First-principles data

## Be2ScAlSi2O8(OH)2 in Pc, no spin
r2SCAN+rVV10 results
calculated bandgap: 5.60 eV

## LaAsO3 in P21/m, monoclinic
DFT-HSE06 results
calculated bandgap: 3.98 eV

## FeO in Pm-3n
r2SCAN+U results
calculated bandgap: 0.31 eV

## ScOF in I-4m2
DFT-HSE06 results
calculated bandgap: 5.58 eV